Calculated properties

rhombohedral Sc8N5 [R-3m] by linear response in r2SCAN -> λ 0.33
(201)-oriented orthorhombic HfTaC surface [Pnma] by r²SCAN -> vacuum work function 4.0 eV
La2W2N5H [Amm2] by r²SCAN -> G 113 GPa, Young's modulus (Y) 287 GPa
Ca2GeS4 [Pnma], (210) surface by r²SCAN -> E_surf 0.6 J m-2
tetragonal ZrNbSi [I4/mmm], spin-orbit: if heavy by r²SCAN -> ρ_ph(300 K) along the best-conducting direction (r2SCAN, SOC-corrected where applicable) 14.78 μΩ cm, resistivity anisotropy ρ_max/ρ_min (r2SCAN, with any spin-orbit correction) 1.84, Ziman resistivity ρ_e-ph at T = 77 K 2.03 μΩ cm, phonon-limited TCR at room temperature (r2SCAN, including any SOC correction) 0.385 % per K, electron Drude lifetime τ_D at room temperature from r2SCAN, with spin–orbit correction if any 13.9 fs, r²SCAN intraband plasma frequency with spin-orbit coupling correction, if any 4.50 eV
triclinic W4MoO12 [P1] by r2SCAN+U -> magnetic moment per atom 0.0 μB per atom
tetragonal ZrNbPt6 [P4/mmm] by GGA-PBEsol -> B_0 264 GPa
(121)-oriented tetragonal Cd4MnTe5 surface [I-4] by r²SCAN -> E_surf 0.4 J m-2